According to HSE12s, the (10-10) surface plane of hexagonal Nb₂IrCo₃ (space group P6₃/mmc, no. 194) (slab thickness = 8.2 Å) (remark: doubtful: the cells may be in different spin or electronic states, so their differences needn't come from the stated change) has a density of states within about 0.2 eV of the Fermi energy of 0.623 states/eV per atom.

According to vdW-DF3-opt2, the (3 1 1) surface plane of L12 AuCu₃ (slab thickness = 4.5 Å) has a density of states within about 0.2 eV of the Fermi energy of 0.329 states/eV per atom.

According to HSE, tetragonal TaCuZn₂ (space group P4mm, no. 99) has a density of states within about 0.2 eV of the Fermi energy of 0.330 states/eV per atom and a mean carrier speed at the Fermi energy of 7.887 10⁵ m/s.

According to WC, the (1 1 0) surface plane of tetragonal Ba₄CaAg (space group P4/mmm, no. 123) (slab thickness = 5.8 Å) has a density of states within about 0.2 eV of the Fermi energy of 1.062 states/eV per atom.

At the optB86b-vdW level, the (100) surface of Ag2In2Sn (space group P4/mbm) (16.4 Å film) (remark: doubtful) shows a density of states within about 0.2 eV of the Fermi energy of 0.371 states/eV per atom.

According to r²SCAN+rVV10, trigonal TiNb₃C₂As₂ (space group P3m1, no. 156) has a density of states within about 0.2 eV of the Fermi energy of 0.267 states/eV per atom.

At the GAM level, the (10-10) surface plane of hexagonal Hf₃PtCu₂Zn₃ (space group P-62m, no. 189) (slab thickness = 11.8 Å) shows a density of states within about 0.2 eV of the Fermi energy of 0.986 states/eV per atom.

At the HSE level, the (10-10) surface of Ti2ZnAl3 (space group P63/mmc) (8.9 Å film) shows a density of states within about 0.2 eV of the Fermi energy of 0.600 states/eV per atom.

At the GGA-PBEsol level, the (0 1 0) surface plane of orthorhombic Au₃Sb₂ (space group Pbam, no. 55) (slab thickness = 12.6 Å) (remark: doubtful) shows a density of states within about 0.2 eV of the Fermi energy of 0.348 states/eV per atom.

According to HSE03, the (11-20) surface plane of trigonal BaSrPt (space group P3m1, no. 156) (slab thickness = 11.0 Å) has a density of states within about 0.2 eV of the Fermi energy of 0.393 states/eV per atom.

According to HSE, the (11-20) surface plane of rhombohedral Ba₂CuZn (space group R3m, no. 160) (slab thickness = 4.5 Å) has a density of states within about 0.2 eV of the Fermi energy of 0.741 states/eV per atom.

At the BEEF-vdW level, the (1 0 0) surface plane of orthorhombic ScAgGa (space group Immm, no. 71) (slab thickness = 8.9 Å) shows a density of states within about 0.2 eV of the Fermi energy of 0.834 states/eV per atom.

At the HSE level, the (0 1 0) surface plane of monoclinic Ti₂TaMo₆ (space group C2/m, no. 12) (slab thickness = 19.8 Å) shows a density of states within about 0.2 eV of the Fermi energy of 0.696 states/eV per atom.

According to GGA-PBEsol, the (11-20) surface of Zr2S3 (space group R-3) (12.3 Å film) has a density of states within about 0.2 eV of the Fermi energy of 0.381 states/eV per atom.

At the TASK level, the (1 0 0) surface plane of orthorhombic TiPd martensite (slab thickness = 9.1 Å) shows a density of states within about 0.2 eV of the Fermi energy of 1.055 states/eV per atom.

At the SOGGA level, a (100) film of Hf4TiC5 (about 7 Å thick ({310} on the underlying cubic axes), with Si for the outermost C) shows a density of states within about 0.2 eV of the Fermi energy of 0.366 states/eV per atom.

According to MS-B86bl, Nb5Ru3 (space group P4/mmm) has a density of states within about 0.2 eV of the Fermi energy of 1.091 states/eV per atom.

According to r²SCAN, the (10-10) surface of Ru2RhAl3 (space group P-3m1) (7.3 Å film) has a density of states within about 0.2 eV of the Fermi energy of 0.560 states/eV per atom.

According to HSE, the (110) surface of Fe5Pt2Pd2Ni (space group P4mm) (7.5 Å film) has a density of states within about 0.2 eV of the Fermi energy of 0.312 states/eV per atom, a degree of spin polarisation around EF of -24.10 % and a largest on-site spin moment of 3.527 Bohr magnetons.

According to r²SCAN+SOC, the (1 0 0) surface plane of tetragonal LaNiCuSi₂ (space group I-4m2, no. 119) (slab thickness = 4.1 Å) (remark: doubtful) has a density of states within about 0.2 eV of the Fermi energy of 0.590 states/eV per atom.

At the r²SCAN level, the (10-10) surface of Sc3Ru2Ir (space group P-3m1) (7.8 Å film) shows a density of states within about 0.2 eV of the Fermi energy of 0.575 states/eV per atom.

According to DFT-LDA, tetragonal MnPdP (space group P4/nmm, no. 129) has a density of states within about 0.2 eV of the Fermi energy of 0.502 states/eV per atom, a degree of spin polarisation around EF of -38.86 % and a largest on-site spin moment of 1.749 Bohr magnetons.

According to HSE, tetragonal MgV₂Rh₃ (space group P4/mmm, no. 123) has a density of states within about 0.2 eV of the Fermi energy of 0.714 states/eV per atom.

At the GGA-PBEsol level, a (010) film of Co2Pt2NiAl (about 7 Å thick (on the ordered crystal's own axes)) shows a density of states within about 0.2 eV of the Fermi energy of 1.161 states/eV per atom, a degree of spin polarisation around EF of -57.51 % and a largest on-site spin moment of 1.754 Bohr magnetons.

According to HSE, the (100) surface of WMo3C4 (space group Pmn21) (4.3 Å film) has a density of states within about 0.2 eV of the Fermi energy of 0.443 states/eV per atom.

According to HSE, the (0 1 0) surface plane of orthorhombic PtAu₄Ag (space group Cmc2₁, no. 36) (slab thickness = 14.8 Å) (remark: doubtful: the cells may differ in a second way, such as a distortion that only some of them made, so their differences needn't come from the stated change) has a density of states within about 0.2 eV of the Fermi energy of 0.291 states/eV per atom.

At the HSE12s level, hexagonal DyAgSi (space group P-62m, no. 189) shows a density of states within about 0.2 eV of the Fermi energy of 0.113 states/eV per atom, a degree of spin polarisation around EF of 3.09 % and a largest on-site spin moment of 5.061 Bohr magnetons.

At the r²SCAN+rVV10 level, the (100) surface of CaRh2Al2 (space group P4/mbm) (3.7 Å film) shows a density of states within about 0.2 eV of the Fermi energy of 0.625 states/eV per atom.

According to rVV10, monoclinic NpSe₃ (space group P2₁/m, no. 11) has a density of states within about 0.2 eV of the Fermi energy of 0.696 states/eV per atom, a degree of spin polarisation around EF of 99.99 % and a largest on-site spin moment of 3.124 Bohr magnetons.

At the GGA-PBEsol level, the (1 0 0) surface plane of tetragonal SrPd₂ZnAl (space group I-4m2, no. 119) (slab thickness = 4.2 Å) shows a density of states within about 0.2 eV of the Fermi energy of 0.331 states/eV per atom.

According to HSE, the (0 1 0) surface plane of monoclinic Pd₄Cu₃In₂ (space group C2/m, no. 12) (slab thickness = 8.1 Å) has a density of states within about 0.2 eV of the Fermi energy of 0.291 states/eV per atom.

According to r²SCAN, the (1 1 0) surface plane of tetragonal ordered PdIn₀.₅Ga₀.₅ (space group P4/mmm, no. 123) (slab thickness = 4.3 Å) has a density of states within about 0.2 eV of the Fermi energy of 0.435 states/eV per atom.